Calculated properties

[RPBE] RuAl (Pm-3m), in uniaxial strain normal to (111), lateral lattice held (remark: not checked against measurements; in r2SCAN an instability sets in before the peak): σ_ideal (uniaxial strain, first true-stress peak) = 28.3 GPa, engineering strain corresponding to the ideal tensile strength = 33 %
[r²SCAN] C (Fd-3m), in uniaxial strain normal to (111), lateral lattice held (remark: not checked against measurements): σ_ideal (uniaxial strain, first true-stress peak) = 86.5 GPa, engineering strain corresponding to the ideal tensile strength = 12.8 %, ideal-strength-to-longitudinal-modulus ratio (σ_ideal/M) = 0.070
[r²SCAN] C1 Si1 (P6_3mc), 4H polytype, in uniaxial strain normal to (10-10), lateral lattice held (remark: not checked against measurements): σ_ideal (uniaxial strain, first true-stress peak) = 52.2 GPa, engineering strain corresponding to the ideal tensile strength = 16.8 %, ideal-strength-to-longitudinal-modulus ratio (σ_ideal/M) = 0.099
[HSE06 on r²SCAN geometries] Li1 Nb1 O3 (R3c), LiNbO3-type structure, in uniaxial strain normal to (10-10), lateral lattice held (remark: not checked against measurements; the functionals may not fail in the same way): theoretical strength in uniaxial strain estimated at the r2SCAN peak-stress strain = 8.77 GPa
[r²SCAN] GaAs (F-43m), in uniaxial strain normal to (100), lateral lattice held (remark: not checked against measurements): σ_ideal (uniaxial strain, first true-stress peak) = 20.3 GPa, engineering strain corresponding to the ideal tensile strength = 36 %, ideal-strength-to-longitudinal-modulus ratio (σ_ideal/M) = 0.174
[RPBE] Si (Fd-3m), in uniaxial strain normal to (100), lateral lattice held (remark: not checked against measurements): σ_ideal (uniaxial strain, first true-stress peak) = 25.6 GPa, engineering strain corresponding to the ideal tensile strength = 30 %
[r²SCAN] N4 Si3 (P6_3/m), β-Si3N4-type structure, in uniaxial strain normal to (0001), lateral lattice held (remark: not checked against measurements): σ_ideal (uniaxial strain, first true-stress peak) = 63.2 GPa, engineering strain corresponding to the ideal tensile strength = 27 %, ideal-strength-to-longitudinal-modulus ratio (σ_ideal/M) = 0.110
[GGA-PBEsol] Li1 O3 Ta1 (R3c), LiNbO3-type structure, in uniaxial strain normal to (10-10), lateral lattice held (remark: not checked against measurements): σ_ideal (uniaxial strain, first true-stress peak) = 12.6 GPa, engineering strain corresponding to the ideal tensile strength = 8.2 %
[GGA-PBEsol] Al1 Ni1 (Pm-3m), in uniaxial strain normal to (111), lateral lattice held (remark: not checked against measurements; in r2SCAN an instability sets in before the peak): σ_ideal (uniaxial strain, first true-stress peak) = 27.7 GPa, engineering strain corresponding to the ideal tensile strength = 27 %
[RPBE] O2 Si1 (P3_121), α-quartz structure, in uniaxial strain normal to (0001), lateral lattice held (remark: not checked against measurements; another distortion may set in much earlier; the crystal gives way abruptly): σ_ideal (uniaxial strain, first true-stress peak) = 50.2 GPa, engineering strain corresponding to the ideal tensile strength = 36 %
[r²SCAN] Cu (Fm-3m), in uniaxial strain normal to (100), lateral lattice held (remark: not checked against measurements; in r2SCAN an instability sets in before the peak): σ_ideal (uniaxial strain, first true-stress peak) = 26.9 GPa, engineering strain corresponding to the ideal tensile strength = 33 %, ideal-strength-to-longitudinal-modulus ratio (σ_ideal/M) = 0.133
[r²SCAN] Rh (Fm-3m), in uniaxial strain normal to (100), lateral lattice held (remark: not checked against measurements; run without spin, though a magnetic state lies lower at the highest stress; in r2SCAN an instability sets in before the peak): σ_ideal (uniaxial strain, first true-stress peak) = 42.4 GPa, engineering strain corresponding to the ideal tensile strength = 24 %, ideal-strength-to-longitudinal-modulus ratio (σ_ideal/M) = 0.094
[GGA-PBEsol] AlN (P63mc), wurtzite structure, in uniaxial strain normal to (10-10), lateral lattice held (remark: not checked against measurements): σ_ideal (uniaxial strain, first true-stress peak) = 44.6 GPa, engineering strain corresponding to the ideal tensile strength = 18 %
[HSE06 on r²SCAN geometries] Ge (Fd-3m), in uniaxial strain normal to (111), lateral lattice held (remark: not checked against measurements; a rough estimate, from a coarse k-mesh): theoretical strength in uniaxial strain estimated at the r2SCAN peak-stress strain = 14.9 GPa
[RPBE] Co1 Si2 (Fm-3m), fluorite-type structure, in uniaxial strain normal to (110), lateral lattice held (remark: not checked against measurements; in r2SCAN an instability sets in before the peak): σ_ideal (uniaxial strain, first true-stress peak) = 27.8 GPa, engineering strain corresponding to the ideal tensile strength = 24 %
[RPBE] W (Im-3m), in uniaxial strain normal to (100), lateral lattice held (remark: not checked against measurements; in r2SCAN an instability sets in before the peak): σ_ideal (uniaxial strain, first true-stress peak) = 49.8 GPa, engineering strain corresponding to the ideal tensile strength = 30 %
[r²SCAN] Ir (Fm-3m), in uniaxial strain normal to (110), lateral lattice held (remark: not checked against measurements; in r2SCAN an instability sets in before the peak): σ_ideal (uniaxial strain, first true-stress peak) = 45.8 GPa, engineering strain corresponding to the ideal tensile strength = 15 %, ideal-strength-to-longitudinal-modulus ratio (σ_ideal/M) = 0.064
[r²SCAN] Ta (Im-3m), in uniaxial strain normal to (111), lateral lattice held (remark: not checked against measurements; in r2SCAN an instability sets in before the peak): σ_ideal (uniaxial strain, first true-stress peak) = 36.7 GPa, engineering strain corresponding to the ideal tensile strength = 42 %, ideal-strength-to-longitudinal-modulus ratio (σ_ideal/M) = 0.122
[GGA-PBEsol] Ru (P6_3/mmc), in uniaxial strain normal to (11-20), lateral lattice held (remark: not checked against measurements; in r2SCAN an instability sets in before the peak): σ_ideal (uniaxial strain, first true-stress peak) = 46.8 GPa, engineering strain corresponding to the ideal tensile strength = 18 %
[RPBE] Hf1 O2 (P2_1/c), baddeleyite structure, axes a < b < c, β = 100°, in uniaxial strain normal to (100), lateral lattice held (remark: not checked against measurements; in r2SCAN an instability sets in before the peak; the crystal gives way abruptly): σ_ideal (uniaxial strain, first true-stress peak) = 21.2 GPa, engineering strain corresponding to the ideal tensile strength = 7.9 %
[RPBE] Ga2 O3 (C2/m), β-gallia-type structure, axes b < c < a, β = 104°, in uniaxial strain normal to (100), lateral lattice held (remark: not checked against measurements; in r2SCAN an instability sets in before the peak): σ_ideal (uniaxial strain, first true-stress peak) = 8.99 GPa, engineering strain corresponding to the ideal tensile strength = 7.5 %
[RPBE] GaN (P63mc), wurtzite structure, in uniaxial strain normal to (10-10), lateral lattice held (remark: not checked against measurements): σ_ideal (uniaxial strain, first true-stress peak) = 29.0 GPa, engineering strain corresponding to the ideal tensile strength = 15 %
[r²SCAN] TaN (P-6m2), WC-type structure, in uniaxial strain normal to (11-20), lateral lattice held (remark: not checked against measurements): σ_ideal (uniaxial strain, first true-stress peak) = 72.5 GPa, engineering strain corresponding to the ideal tensile strength = 27 %, ideal-strength-to-longitudinal-modulus ratio (σ_ideal/M) = 0.107
[r²SCAN] Mo (Im-3m), in uniaxial strain normal to (111), lateral lattice held (remark: not checked against measurements; in r2SCAN an instability sets in before the peak): σ_ideal (uniaxial strain, first true-stress peak) = 45.6 GPa, engineering strain corresponding to the ideal tensile strength = 33 %, ideal-strength-to-longitudinal-modulus ratio (σ_ideal/M) = 0.113